Simulation summary

Q: What does CCSD(T)//ωB97X-D3(BJ) give for dissociative ionization of gaseous Te(SH)2 to Te(SH)⁺ + SH + 2e⁻ by electron impact (remark: not checked against measurements; a ground state's spin is unsure)?
A: The thermodynamic threshold (T = 0 K) is 10.65 eV.

Q: What does PBE0-D3(BJ)//ωB97X-D3(BJ) give for the gas-phase dissociative electron attachment e⁻ + Sn(tBu)(NMe2)2 → Sn(NMe2)2⁻ + tBu (remark: not checked against measurements)?
A: The thermodynamic threshold (T = 0 K) is 0.03 eV.

Q: What does CCSD(T)//ωB97X-D3(BJ) give for the gas-phase dissociative ionization e⁻ + SnMe3F → SnMe2F⁺ + CH3 + 2 e⁻ (remark: not checked against measurements)?
A: The thermodynamic threshold (T = 0 K) is 10.09 eV.

Q: What does r²SCAN-D4//ωB97X-D3(BJ) give for the gas-phase dissociative electron attachment e⁻ + ReO2Me → ReO2⁻ + CH3 (remark: not checked against measurements)?
A: The thermodynamic threshold (T = 0 K) is 1.00 eV.